DFT results

crystal; case; method; remark; result
the reaction H2* → 2 H* on Ru(0001) precovered with 2.9 tmm per nm²; 1.02 nm² cell, tmm: trimethylenemethane; harmonic transition-state theory on rev-vdW-DF2; "this method missed its lab check on clean surfaces' barriers; an adsorbed state may be short-lived"; "log10 of the forward rate constant in s⁻¹ (200 °C) 13.0; log10 of the forward rate constant in s⁻¹ (300 °C) 13.1; log10 of the forward rate constant in s⁻¹ (400 °C) 13.1"
reaction Mo((CH3)3CN)2Cl2* → Mo((CH3)3CN)2Cl* + Cl* on Mo(110); -; harmonic transition-state theory on rev-vdW-DF2; "this method missed its lab check on barriers; it probably has a faster way to split; an earlier saddle may be higher"; "log10 of the forward rate constant in s⁻¹ (200 °C) 11.2; log10 of the forward rate constant in s⁻¹ (300 °C) 11.3; log10 of the forward rate constant in s⁻¹ (400 °C) 11.4; log10 of the backward rate constant in s⁻¹ (300 °C, per site at unit coverages) 9.7; log10 of the reaction probability per collision from the gas (300 °C) 0.0"